Computed values

With revPBE, we obtain for 2H-SiC (space group P6$_3$mc) (+2% (11$\bar{2}$0) biaxial strain) a calculated VBM–CBM gap of 2.21 eV. Experiment gives unstrained SiC (2H, P63mc) a band gap of 3.2 eV.

Calculations on wurtzite InAs (space group P6$_3$mc) with DFT-LDA yield a lowest optical-branch frequency at the BZ center (negative for an imaginary mode) of 39.83 cm^-1.

With r2SCAN+D3(BJ), we obtain for Ga3 In1 Se4 (space group Cm) (+0.8% (100) biaxial strain) a lattice constant a of 16.38 Å, a b-axis lattice constant of 3.845 Å, a lattice parameter c of 6.676 Å, a D$_{calc}$ of 5.105 g/cm^3, an average nearest-neighbour interatomic distance of 2.481 Å and a min. Ga–1NN distance of 2.448 Å.

With DFT (r2SCAN), we obtain for Al1 In3 P4 (space group Cm) (-2.4% uniaxial strain parallel to [001]) a distance from Al to its farthest first-shell neighbor of 2.420 Å and an average strain perpendicular to the loading direction of 0.660 %.

Calculations on La2 Mo1 N4 V1 (space group P$\bar{6}$m2) (+3% biaxial strain in (0001), no Poisson relaxation) with DFT (PBE) yield a density of states within about 0.2 eV of the Fermi energy of 0.467 states/eV per atom, a strain energy per atom of 24.09 meV/atom and a mean in-plane stress (negative in compression) of 9.615 GPa.

Calculations on brizziite (NaSbO$_3$) (+1% (0001) biaxial strain) with DFT-LDA (remark: doubtful) yield a hole effective mass (harmonic mean over directions) of 4.300 m0.

Calculations on Fe1 Mn1 Ni4 Pt2 (space group Pmmm) with DFT-LDA yield an atomic volume of 11.7 A^3/atom.

With DFT (PBEsol), we obtain for Si2 Ti1 Zr1 (space group P2$_1$/m) (-4.5% biaxial strain in (100), no Poisson relaxation) a density of states within about 0.2 eV of the Fermi energy of 0.293 states/eV per atom, a strain energy per atom of 86.56 meV/atom and a mean in-plane stress (negative in compression) of -20.75 GPa.

Calculations on Hf1 Si4 Ti1 (space group Amm2) (-0.5% uniaxial strain parallel to [001]) with DFT (PBE) yield a strain energy per atom of 0.210 meV/atom and a uniaxial tensile stress (negative in compression) of -0.745 GPa.

With RPBE, we obtain for Ta$_3$AlC$_2$ MAX phase a density of states within about 0.4 eV of the Fermi energy of 0.206 states/eV per atom.

With DFT (PBE), we obtain for a freestanding sheet of Mo2 Nb1 Se8 Ta1 (uniaxial strain of +0.75% in the sheet plane, transverse to the shortest primitive vector) a lattice constant a of 6.798 Å, a b-axis lattice constant of 11.90 Å, an average nearest-neighbour interatomic distance of 2.568 Å, a separation of the outermost nuclei along the surface normal of 3.354 Å, a min. Se–1NN distance of 2.560 Å and a distance from Se to its farthest first-shell neighbor of 2.613 Å.

With DFT (PBEsol), we obtain for a freestanding sheet of Br6 Mg2 Sn1 an ionization energy of 6.26 eV.

Calculations on Na2 O3 Zn2 (space group P4$_3$2$_1$2) (+2% (100) biaxial strain) with DFT (r2SCAN) yield a lattice parameter c of 9.546 Å, a D$_{calc}$ of 4.120 g/cm^3, an average nearest-neighbour interatomic distance of 2.051 Å, a min. Na–1NN distance of 2.321 Å, a distance from Na to its farthest first-shell neighbor of 2.549 Å and an out-of-plane strain ε$_⊥$ for the (100) orientation of -1.983 %.

With DFT (PBE), we obtain for LaYNb2O8 (space group C2) (-0.5% uniaxial strain along [010]) a calculated lowest direct bandgap of 3.824 eV.

Calculations on ScBiSe2Te (space group R3m) with DFT-LDA yield a conduction-band effective mass of 0.65 m0.

Calculations on a freestanding sheet of Ge1 S2 Sb2 Te2 with DFT (PBE) (remark: doubtful) yield an ionization energy of 4.85 eV.